a silicon vacancy (V_Si) near the interface of SiO2 with (110)-oriented Si0.75Ge0.25 coherently strained to silicon (d = 6.5 Å from interface 2 into Si0.75Ge0.25, Ge_2Si_2 coordination, Fermi level at the Si0.75Ge0.25 valence-band maximum, Si reference) was studied in HSE06 (remark: one site in one model; a nearby site is lower; a lower state of another sort isn't counted; not checked against measurements), where its ΔEf, charge state -2 equals 4.84 eV.

a Ga vacancy near the interface of Al2O3 on the Ga-terminated surface of GaAs(001) (3.2 Å into the GaAs from interface 1, the upper cation-terminated (001) face of GaAs against Al2O3, at a site bonded to 4 As, Fermi level at the VBM of GaAs, against α-Ga) was studied in r2SCAN (remark: one site in one model; includes a wider rearrangement of the stack; the defect moves or rebonds away from this site; not converged with the cell's size; not checked against measurements), where its ΔEf, charge state +3 equals 1.65 eV, its ΔEf, charge state +2 equals 1.73 eV and its ΔEf, charge state +1 equals 1.65 eV.